Within PBEsol, Ga5AlAs4Sb2 [P3m1] is found to have a bulk elastic modulus of 61 GPa.
trigonal Sc3In2GaN6 [P3m1] was studied in PET-MAD-S 1.6 (machine-learned potential), where its bulk elastic modulus equals 139 GPa.
tetragonal LuSbTe [I4/mmm] was studied in MACE-MPA-0 (machine-learned potential), where its bulk elastic modulus equals 62 GPa.
Cs2SnTeO6 [R3] was studied in SevenNet-l3i5 (machine-learned potential), where its bulk elastic modulus equals 36 GPa.
Within rev-vdW-DF2, monoclinic LiSeAsS [Pm] is found to have a bulk elastic modulus of 34 GPa.
IrNiSi [P42/mmc] was studied in MACE-MPA-0 (machine-learned potential), where its bulk elastic modulus equals 192 GPa.
triclinic Li2CaMgBr4Cl2 [P1] was studied in PBEsol, where its bulk elastic modulus equals 28 GPa.
tetragonal Au2HgSnTe4 [I-42m] was studied in MACE-MPA-0 (machine-learned potential), where its bulk elastic modulus equals 39 GPa.
Within MACE-MPA-0 (machine-learned potential), monoclinic In2GaAlP3Bi [Cm] is found to have a bulk elastic modulus of 62 GPa.
tetragonal Cd4SSe2Te [I-4] was studied in PBEsol, where its bulk elastic modulus equals 51 GPa.
triclinic GaPS2Se2 [P1] was studied in r²SCAN, where its bulk elastic modulus equals 25 GPa.
tetragonal La2CoCuC [P4/mmm] was studied in SevenNet-0 (machine-learned potential), where its bulk elastic modulus equals 76 GPa.